Calculated properties

Calculations on TiMoCo2Ge2 (P-42c) with HSE yield a calculated direct band gap of 1.24 eV.
With r²SCAN, we obtain for lithium indium selenide (Pmc2_1) a calculated direct band gap of 1.81 eV. Experiment gives LiInSe2 (Pna21) a band gap of 2.85 eV.
Calculations on Li4IrO4 (I4/m) with r²SCANh yield a calculated direct band gap of 2.31 eV, a ρ of 5.06 g/cm3 and an energy relative to competing phases of 16 meV/atom.
Calculations on Rb3Y(AsO4)2 (P-3m1) with r²SCAN yield a calculated direct band gap of 4.79 eV.
With HSE, we obtain for Sr3C3I2 (Cmcm) a calculated direct band gap of 1.64 eV.
With r²SCAN+rVV10, we obtain for LaBi3O6 (Cmcm) a calculated direct band gap of 2.37 eV.
Calculations on Bi3RuO7 (C222_1) with HSE yield a calculated direct band gap of 1.10 eV.
With HSE, we obtain for SmMn2InSi2O10 (C2) (remark: 4f levels left out) a calculated direct band gap of 3.61 eV and a calculated SOC-corrected band gap of 3.51 eV.
Calculations on KCaGd2Y3O5Br2Cl4 (Cm) with HSE yield a calculated direct band gap of 0.90 eV, a ρ of 3.97 g/cm3 and an energy relative to competing phases of 59 meV/atom.
With HSE, we obtain for Cs7Sc4VS12 (P3m1) a calculated direct band gap of 2.50 eV, a ρ of 3.64 g/cm3 and an energy relative to competing phases of 84 meV/atom.
Calculations on chalcopyrite zinc silicon nitride with HSE yield a calculated direct band gap of 4.77 eV.
Calculations on mohite (dicopper tin trisulfide) with HSE yield a calculated direct band gap of 0.59 eV.
With HSE, we obtain for Ba3P4 (Fdd2) a calculated direct band gap of 1.11 eV.
Calculations on AlSbO3S (P2_1/c) with r²SCAN+rVV10 yield a calculated direct band gap of 1.33 eV.
Calculations on Mg3Rh2H12 (R3) with r²SCAN yield a calculated direct band gap of 3.34 eV.
Calculations on LaYMo2N6 (P1) with r²SCAN yield a calculated direct band gap of 2.53 eV.
With HSE, we obtain for BaBe2(BO3)F3 (P6_3) a calculated direct band gap of 8.34 eV.
Calculations on CdAl2GeAs4 (I-42m) with HSE yield a calculated direct band gap of 1.77 eV.
Calculations on SiP2O7 (P21) with HSE yield a calculated direct band gap of 7.96 eV.
With r²SCAN+rVV10, we obtain for lanthanum sesquisulfide (P-4m2) a calculated direct band gap of 0.98 eV. In experiments on La2S3 (γ, Th3P4-defect structure, I-43d), the optical gap is 2.9 eV.
Calculations on ScTaO3S (P2/c) with r²SCAN+rVV10 yield a calculated direct band gap of 2.64 eV.
With r²SCAN, we obtain for ScTi3N5 (Cm) a calculated direct band gap of 1.85 eV.
Calculations on CaSc2S4 (Pnma) with HSE yield a calculated direct band gap of 2.26 eV.
With r²SCAN+U, we obtain for ZnNiGeO4 (P4_122) a calculated direct band gap of 2.51 eV.
With HSE, we obtain for magnesium orthosilicate (Pnma) a calculated direct band gap of 6.01 eV. In experiments on Mg2SiO4 (Pnma), the band gap is 7.8 eV (forsterite).
Calculations on Ca2TiReO6 (P21/c) with HSE yield a calculated direct band gap of 1.75 eV.
Calculations on CoSnO4 (P2/m) with r²SCAN+U+rVV10 yield a calculated direct band gap of 1.39 eV.
Calculations on SrLa2MoO7 (P2_1/c) with HSE yield a calculated direct band gap of 3.91 eV, a ρ of 6.09 g/cm3 and an energy relative to competing phases of 34 meV/atom.
Calculations on KTl8YTe6 (I4/m) with HSE yield a calculated direct band gap of 1.06 eV.
Calculations on In4W8O27 (Cmm2) with B3LYP yield a calculated direct band gap of 2.66 eV, a calculated SOC-corrected band gap of 2.21 eV, a ρ of 6.82 g/cm3 and an energy relative to competing phases of 47 meV/atom.
Calculations on BaFeN (Cmcm) with HSE yield a calculated direct band gap of 0.29 eV.
Calculations on MgAl2SbAsSe4 (R-3m) with HSE yield a calculated direct band gap of 0.78 eV.